Computed values

- Ir2 cluster on a (101)-oriented α-cristobalite SiO2 substrate with NH2 at an areal density of 4.9 nm⁻², most favorable adsorption geometry found, cluster unreacted with the surface: r²SCAN+rVV10 (remark: this method missed its lab check; may include a change of the surface itself; rests on an intact structure that is metastable against reacting with the surface; the surface is metastable, as it has a lower form) average adatom–adatom binding energy per atom of the cluster, isolated-adatom reference (positive = attractive) 0.36 eV, energy to remove one atom from the cluster as an isolated adatom 0.73 eV, E/atom above the bulk metal 4.17 eV, mean adsorption energy per atom relative to free atoms (positive = exothermic) 3.41 eV
- Co_2 cluster on Si(100)-(2×1) with H on both dimer atoms, one apiece, best structure found, including reacted configurations: GGA-PBEsol (remark: the same calculation in r2SCAN+rVV10 missed its lab check; an atom lies within the surface; it reacts with the surface, and a lower structure may well be missing) average adatom–adatom binding energy per atom of the cluster, isolated-adatom reference (positive = attractive) -0.11 eV, E/atom above the bulk metal 1.00 eV, mean adsorption energy per atom relative to free atoms (positive = exothermic) 4.82 eV
- a 3-atom Ti cluster on monolayer WS2, lowest form found, unreacted with the surface: rev-vdW-DF2 (remark: the same calculation in r2SCAN+rVV10 missed its lab check; rests on an intact structure that is metastable against reacting with the surface) average adatom–adatom binding energy per atom of the cluster, isolated-adatom reference (positive = attractive) 1.59 eV, energy to remove one atom from the cluster as an isolated adatom 3.25 eV, E/atom above the bulk metal 1.63 eV, mean adsorption energy per atom relative to free atoms (positive = exothermic) 3.75 eV
- Ni_4/β-Si3N4(0001) (bare surface), most favorable adsorption geometry found, cluster unreacted with the surface: r²SCAN+rVV10 (remark: this method missed its lab check; the surface is metastable, as it has a lower form) average adatom–adatom binding energy per atom of the cluster, isolated-adatom reference (positive = attractive) 0.16 eV, energy to remove one atom from the cluster as an isolated adatom 0.26 eV, E/atom above the bulk metal 0.23 eV, mean adsorption energy per atom relative to free atoms (positive = exothermic) 4.62 eV, energy cost of dividing into two surface-bound clusters with 2 and 2 atoms 0.52 eV
- clean GaN(10-10) surface with an adsorbed Mn_6 cluster, most favorable adsorption geometry found, cluster unreacted with the surface: r²SCAN+rVV10 (remark: this method missed its lab check; a larger cell may hold a lower, longer shape; the flat form isn't level) average adatom–adatom binding energy per atom of the cluster, isolated-adatom reference (positive = attractive) 0.37 eV, energy to remove one atom from the cluster as an isolated adatom 0.18 eV, mean adsorption energy per atom relative to free atoms (positive = exothermic) 2.88 eV, energy cost of dividing into two surface-bound clusters with 4 and 2 atoms 1.07 eV, energy cost of dividing into two surface-bound clusters with 3 and 3 atoms 1.67 eV
- adsorbed molybdenum cluster of 4 atoms on single-layer MoSe2, most favorable adsorption geometry found, cluster unreacted with the surface: rev-vdW-DF2 (remark: the same calculation in r2SCAN+rVV10 missed its lab check; rests on an intact structure that is metastable against reacting with the surface) average adatom–adatom binding energy per atom of the cluster, isolated-adatom reference (positive = attractive) 2.54 eV, energy to remove one atom from the cluster as an isolated adatom 3.83 eV, E/atom above the bulk metal 3.08 eV, mean adsorption energy per atom relative to free atoms (positive = exothermic) 3.68 eV, energy cost of dividing into two surface-bound clusters with 2 and 2 atoms 3.22 eV
- 5-atom Mo cluster on TiN(111) capped by 1 ML O occupying the N sites of the following layer, most favorable adsorption geometry found, cluster unreacted with the surface: r²SCAN+rVV10 (remark: this method missed its lab check; an idealized termination) average adatom–adatom binding energy per atom of the cluster, isolated-adatom reference (positive = attractive) 0.81 eV, energy to remove one atom from the cluster as an isolated adatom 1.34 eV, E/atom above the bulk metal 2.53 eV, mean adsorption energy per atom relative to free atoms (positive = exothermic) 3.46 eV, energy cost of dividing into two surface-bound clusters with 3 and 2 atoms 2.53 eV
- a 6-atom Ag cluster on monolayer h-BN, lowest form found, unreacted with the surface: HSE06+D3(BJ)//r²SCAN+rVV10 (remark: the same calculation in r2SCAN+rVV10 missed its lab check) average adatom–adatom binding energy per atom of the cluster, isolated-adatom reference (positive = attractive) 1.35 eV, mean adsorption energy per atom relative to free atoms (positive = exothermic) 1.58 eV, energy cost of dividing into two surface-bound clusters with 4 and 2 atoms 2.12 eV
- graphene-supported Fe_5 cluster, most favorable adsorption geometry found, cluster unreacted with the surface: GGA-PBEsol (remark: the same calculation in r2SCAN+rVV10 missed its lab check) average adatom–adatom binding energy per atom of the cluster, isolated-adatom reference (positive = attractive) 1.67 eV, energy to remove one atom from the cluster as an isolated adatom 2.06 eV, E/atom above the bulk metal 2.54 eV, mean adsorption energy per atom relative to free atoms (positive = exothermic) 3.12 eV, energy cost of dividing into two surface-bound clusters with 3 and 2 atoms 3.41 eV
- Ag_5 cluster adsorbed on Mo(110), most favorable adsorption geometry found, cluster unreacted with the surface: RPBE (remark: the same calculation in r2SCAN+rVV10 missed its lab check) average adatom–adatom binding energy per atom of the cluster, isolated-adatom reference (positive = attractive) 0.05 eV, energy to remove one atom from the cluster as an isolated adatom 0.09 eV, E/atom above the bulk metal -0.29 eV, mean adsorption energy per atom relative to free atoms (positive = exothermic) 2.31 eV, energy cost of dividing into two surface-bound clusters with 3 and 2 atoms 0.14 eV
- a 2-atom Co cluster on monolayer 1T-PtSe2, lowest form found, unreacted with the surface: r²SCAN+rVV10 (remark: this method missed its lab check; rests on an intact structure that is metastable against reacting with the surface) average adatom–adatom binding energy per atom of the cluster, isolated-adatom reference (positive = attractive) 0.09 eV, energy to remove one atom from the cluster as an isolated adatom 0.19 eV, mean adsorption energy per atom relative to free atoms (positive = exothermic) 2.44 eV
- Ni_5 cluster adsorbed on Cu(111), most favorable adsorption geometry found, cluster unreacted with the surface: RPBE (remark: the same calculation in r2SCAN+rVV10 missed its lab check) average adatom–adatom binding energy per atom of the cluster, isolated-adatom reference (positive = attractive) 0.63 eV, energy to remove one atom from the cluster as an isolated adatom 0.93 eV, E/atom above the bulk metal 0.92 eV, mean adsorption energy per atom relative to free atoms (positive = exothermic) 3.21 eV, energy cost of dividing into two surface-bound clusters with 3 and 2 atoms 1.14 eV
- Ir_6 cluster adsorbed on Ti(0001), most favorable adsorption geometry found, cluster unreacted with the surface: GGA-PBEsol (remark: the same calculation in r2SCAN+rVV10 missed its lab check; includes a change of the slab's own moment; the program warned about an electronic state; the slab's magnetism may be an artefact) average adatom–adatom binding energy per atom of the cluster, isolated-adatom reference (positive = attractive) -0.06 eV
- a 6-atom Al cluster on bare MgO(100), lowest form found, unreacted with the surface: GGA-PBEsol (remark: the same calculation in r2SCAN+rVV10 missed its lab check) average adatom–adatom binding energy per atom of the cluster, isolated-adatom reference (positive = attractive) 1.30 eV, energy to remove one atom from the cluster as an isolated adatom 1.41 eV, E/atom above the bulk metal 1.10 eV, mean adsorption energy per atom relative to free atoms (positive = exothermic) 2.70 eV, energy cost of dividing into two surface-bound clusters with 4 and 2 atoms 1.28 eV, energy cost of dividing into two surface-bound clusters with 3 and 3 atoms 2.28 eV
- a 6-atom Pt cluster on Ta(110), lowest form found, unreacted with the surface: r²SCAN+rVV10 (remark: this method missed its lab check) average adatom–adatom binding energy per atom of the cluster, isolated-adatom reference (positive = attractive) -0.01 eV, energy to remove one atom from the cluster as an isolated adatom 0.03 eV, E/atom above the bulk metal -1.45 eV, mean adsorption energy per atom relative to free atoms (positive = exothermic) 7.56 eV, energy cost of dividing into two surface-bound clusters with 4 and 2 atoms 0.18 eV, energy cost of dividing into two surface-bound clusters with 3 and 3 atoms 0.24 eV
- Mo_4 cluster adsorbed on Ru(0001), most favorable adsorption geometry found, cluster unreacted with the surface: GGA-PBEsol (remark: the same calculation in r2SCAN+rVV10 missed its lab check) average adatom–adatom binding energy per atom of the cluster, isolated-adatom reference (positive = attractive) 0.07 eV, energy to remove one atom from the cluster as an isolated adatom 0.13 eV, E/atom above the bulk metal 0.95 eV, mean adsorption energy per atom relative to free atoms (positive = exothermic) 6.17 eV, energy cost of dividing into two surface-bound clusters with 2 and 2 atoms 0.59 eV